DFT results

formula; symmetry; method; result
Ag5ScSe4; C2/m; r²SCAN; "interband ε2 at 0.5 eV 3.1; interband ε2 at 0.75 eV 5.3; interband ε2 at 1 eV 7.1; interband ε2 at 1.25 eV 6.8; interband ε2 at 1.5 eV 6.9; interband ε2 at 2 eV 10"
DyAgGe; P-62m; r²SCAN; "interband ε2 at 3 eV 22; interband ε2 at 5 eV 7.5"
Zr6MoPd; I4/mmm; r²SCAN; "interband ε2 at 3 eV 16; interband ε2 at 5 eV 9.4"
YAu3Al3; P2_1/m; r²SCAN; "interband ε2 at 3 eV 17; interband ε2 at 5 eV 6.6"
Sr3Al2Si2; Immm; r²SCAN; "interband ε2 at 0.5 eV 5.1; interband ε2 at 0.75 eV 6.2; interband ε2 at 1 eV 9.2; interband ε2 at 1.25 eV 9.1; interband ε2 at 1.5 eV 8.1; interband ε2 at 2 eV 12"
Ca3RhIn2; C2/c; r²SCAN; "interband ε2 at 3 eV 8.5; interband ε2 at 5 eV 4.8"
TaVPt2; P4/mmm; r²SCAN; "interband ε2 at 3 eV 17; interband ε2 at 5 eV 11"
SrAg2As2; I4/mmm; r²SCAN; "interband ε2 at 3 eV 9.2; interband ε2 at 5 eV 9.5"
LaNiPtGa2; P4/nmm; r²SCAN; "interband ε2 at 3 eV 9.2; interband ε2 at 5 eV 6.8"
AgHf4N3; R-3m; r²SCAN; "interband ε2 at 3 eV 5.2; interband ε2 at 5 eV 4.7"
FeAuSn2; P-3m1; r²SCAN; "interband ε2 at 3 eV 15; interband ε2 at 5 eV 4.9"
HfNb2Ga; Cmcm; r²SCAN; "interband ε2 at 3 eV 14; interband ε2 at 5 eV 12"
Sc8O3N5; R-3m; r²SCAN; "interband ε2 at 3 eV 0.33; interband ε2 at 5 eV 3.3"
Hf2ZrSe; Cmcm; r²SCAN; "interband ε2 at 0.5 eV 53; interband ε2 at 0.75 eV 41; interband ε2 at 1 eV 36; interband ε2 at 1.25 eV 32; interband ε2 at 1.5 eV 29; interband ε2 at 2 eV 24"
YSc2Ir3; P4/mmm; r²SCAN; "interband ε2 at 0.5 eV 61; interband ε2 at 0.75 eV 64; interband ε2 at 1 eV 58; interband ε2 at 1.25 eV 35; interband ε2 at 1.5 eV 23; interband ε2 at 2 eV 11"
Pd2SnTe; P-6m2; r²SCAN; "interband ε2 at 0.5 eV 15; interband ε2 at 0.75 eV 28; interband ε2 at 1 eV 32; interband ε2 at 1.25 eV 37; interband ε2 at 1.5 eV 34; interband ε2 at 2 eV 19"